{"formula": "FeRh4CuIn2", "sg": "P4/mmm", "xc": "r2SCAN meta-GGA", "electronic density of states at the Fermi level N(E_F) [per eV per atom]": 0.31}
{"formula": "K2BaNb2O7", "sg": "I4/mmm", "xc": "r2SCAN meta-GGA", "B/G ratio": 1.99, "speed of sound (longitudinal) [km/s]": 6.06, "S-wave velocity V_S [km/s]": 3.33, "average sound velocity [km/s]": 3.71, "Debye temperature (Θ_D) [K]": 450, "minimum lattice thermal conductivity [W m-1 K-1]": 1.2}
{"formula": "Ba3MnNb2O9", "sg": "P-3m1", "xc": "r2SCAN+U", "B/G ratio": 1.84, "speed of sound (longitudinal) [km/s]": 6.26, "S-wave velocity V_S [km/s]": 3.51, "average sound velocity [km/s]": 3.91, "Debye temperature (Θ_D) [K]": 482, "minimum lattice thermal conductivity [W m-1 K-1]": 1.3}
{"formula": "K2Pb(OH)6", "sg": "R-3", "xc": "r2SCAN meta-GGA", "mean atoms-in-molecules (AIM) basin volume for K [Å^3]": 19.0, "mean atoms-in-molecules (AIM) basin volume for Pb [Å^3]": 13.9, "mean atoms-in-molecules (AIM) basin volume for O [Å^3]": 16.7, "mean atoms-in-molecules (AIM) basin volume for H [Å^3]": 1.9}